Calculated properties

| Formula | Space group | Functional | Remark | Computed electronic band gap [eV] |
|---|---|---|---|---|
| Er2Ge2O7 | P41212 | r²SCAN | 4f levels left out | 4.64 |
| Rb4Ta2S11 | #29 | HSE06 | - | 2.61 |
| HfRuTe | #216 | r²SCAN | - | 0.49 |
| ordered TaTe1.5S0.5 | #187 | HSE06 | - | 0.00 |
| Na6AuBr8 | #139 | HSE06 | - | 1.45 |
| Ba2SrSbN | #123 | HSE06 | - | 0.27 |
| La2ScPd4Sb3 | #115 | HSE06 | - | 0.00 |
| Mg2InNbO6 | #146 | HSE06 | - | 4.88 |